Computed values

Calculations on a Zn atom (bonded to 5 O at 1.97 to 2.16 Å) in InGaZnO$_4$ in a low-density amorphous state at 5.24 g/cm³ (non-defective cell, melt-quench realization 2) with LAK on r²SCAN geometries (remark: such values missed their lab check; a learned potential made the glass; the sign means little, as η is near 1) yield a quadrupole coupling C_Q of ⁶⁷Zn of 19.3 MHz.